Calculated properties

Mo₂S₆Ti (No. 8), 2D sheet, 2 monolayers by MS-PBEl => EA 5.92 eV
B₂CuO₅Ra (No. 5), Cuᵢ⁰, supercell of 27 atoms by rev-vdW-DF2+U => largest single-site spin moment (m_max) 0.675 Bohr magnetons
MgZrSn, (001) film, about 8 Å thick (on the ordered crystal's own axes) by HISS => density of states within about 0.2 eV of the Fermi energy 0.434 states/eV per atom
Au₂RhY (No. 139), Rhᵢ⁰, 36 atoms per supercell, pure elements as reference by N12 (remark: doubtful: it includes the strain energy of another functional's geometry) => defect formation energy 3.31 eV
Fe4Pt2Pd2Ni, (100) film, about 11 Å thick (on the ordered crystal's own axes), with Co for the outermost Pd by DFT (PBEsol) => average nearest-neighbor distance 2.477 Å, thickness between the outermost atoms 9.428 Å, first-neighbor distance from a substitutional site to the film's host atoms 2.372 Å
rhombohedral LaNiO₃, Ru_Ni, Ru doping level: 25% by PBEsol+DMFT => largest screened d-shell local moment in the paramagnetic phase 2.497 Bohr magnetons, largest equal-time local magnetic moment of any d shell 2.779 Bohr magnetons
WMoS3Se, sheet by hybrid DFT (HSE06) (remark: doubtful) => ionization potential 6.29 eV
NaCl-type GaTe(110) surface, film 6.1 angstroms in thickness by DFT (LDA) (remark: doubtful: it includes the strain energy of another functional's geometry) => E_surf 0.60 J/m2
LaRu2Ge2 (I4/mmm), (100) surface, 6.4 Å film by HSE12s (remark: doubtful: it includes the strain energy of another functional's geometry) => E_surf 2.02 J/m2
Al₂O₃ (No. 8), V_Al⁰, supercell of 30 atoms by TASK => net spin magnetisation per cell 3 Bohr magnetons, largest single-site spin moment (m_max) 0.859 Bohr magnetons
CrRu₄Ti₃ (No. 123) by PET-OMat-S (machine-learned potential) => lowest optical phonon frequency at Γ (imaginary shown as negative) 86.27 cm⁻¹
Ba₆Pd₂Zn(11-20) surface (No. 162), film 3.9 angstroms in thickness by hybrid DFT (HSE06) => workfunction 2.29 eV
B₄MoRe (No. 8) by TM => density of states within about 0.4 eV of the Fermi energy 0.251 states/eV per atom
Ag₂IrZn₈ (No. 71) by PET-MAD-S 1.6 (machine-learned potential) => Voigt–Reuss–Hill shear modulus 25.13 GPa, Young's modulus E in the Hill approximation 69.87 GPa, VRH Poisson's ratio 0.390, longitudinal acoustic velocity (polycrystalline average) 3.825 km s⁻¹, polycrystalline transverse sound velocity 1.625 km s⁻¹, Debye temperature from elastic constants 222.9 K
Ga₄Ni₃RhY₂ (No. 21), Co_Ni (4-fold site), 1/9 substitution by HSE12s => density of states within about 0.4 eV of the Fermi energy 0.435 states/eV per atom
NbVMo2 (Fm-3m), (110) surface, 8.8 Å film by DFT (PBEsol) => workfunction 4.57 eV